Calculated properties

Compound	System	Functional	Remark	log10 of the ratio of the uptake rate on bare Si to that on Si2N2O at 400 °C	log10 of the ratio of the uptake rate on bare Si to that on Si2N2O at 500 °C
bare Si(100), with buckled dimers (p(2×2)) versus amorphous Si2N2O with 1.7 NH2, 3.4 OH and 3.4 NH per nm²	initial uptake of Ge2H6 with no inhibitor, precursor pressure at the surface 10 Pa	transition-state theory on r2SCAN+rVV10 (no better than guessing on published processes)	this method missed its lab check on sticking probabilities; first steps on ideal surfaces, not a film's selectivity; one patch of a glass that a learned potential made; the slab has a lower form; this approach missed its lab check on selectivity; uptake on Si2N2O is rough	14.2	12.7